Simulation summary

Task: estimate the HISS result for a defect pair of an In-for-Hf substitution and a Lu-for-Hf substitution in monoclinic HfO2 (space group P2_1/c, monoclinic) (overall spin moment 0 μB when the defect charge is 0, 1 μB when it is -1) (remark: one charge is never the lowest (negative U); from an extrapolated curve; such values missed their lab check).
Answer: relaxation energy in charge state 0, from the equilibrium geometry of charge state -1 3.55 eV

Q: What does r²SCAN give for a defect pair of Te at a substitutional site and O in an interstitial position in diamond cubic Si (space group Fd-3m, cubic) (overall spin moment 1 μB when the defect charge is +1, 0 μB when it is 0) (remark: depends on the cell's size; such values missed their lab check)?
A: The relaxation energy in charge state +1, from the equilibrium geometry of charge state 0 is 0.01 eV, the Huang–Rhys factor in charge state +1, starting from the geometry of charge state 0 is 0.46, the 1D effective phonon energy ħΩ, charge +1, +1/0 CCD is 22 meV, the relaxation energy in charge state 0, from the equilibrium geometry of charge state +1 is 0.01 eV, the Huang–Rhys factor in charge state 0, starting from the geometry of charge state +1 is 0.44 and the 1D effective phonon energy ħΩ, charge 0, +1/0 CCD is 21 meV.

Q: What does HSE give for a vanadium-for-Ga substitution in beta-Ga2O3 (Ga site, CN = 6 (O), d_avg = 2.00 Å, M = 1 μB (q = +1), 2 μB (q = 0)) (remark: such values missed their lab check)?
A: The relaxation energy in charge state +1, from the equilibrium geometry of charge state 0 is 0.99 eV, the Huang–Rhys factor in charge state +1, starting from the geometry of charge state 0 is 16, the 1D effective phonon energy ħΩ, charge +1, +1/0 CCD is 56 meV, the relaxation energy in charge state 0, from the equilibrium geometry of charge state +1 is 1.02 eV, the Huang–Rhys factor in charge state 0, starting from the geometry of charge state +1 is 17 and the 1D effective phonon energy ħΩ, charge 0, +1/0 CCD is 54 meV.